DFT results

When a (110)-oriented full-Heusler Co2HfGa surface is calculated with DFT-r2SCAN (remark: on (110), next to Co and Hf), the r²SCAN barrier height ΔE‡ for dissociating adsorbed H2 is 0.16 eV, the r²SCAN co-adsorption energy of adjacent H2 fragments is -1.25 eV and the r²SCAN transition state energy for dissociative chemisorption of H2 is -0.08 eV.
We ran DFT-r2SCAN on tetragonal YBiV2O8 (yttrium bismuth vanadium oxide) (I-4m2) and found that its formation energy per atom is -2.7 eV per atom.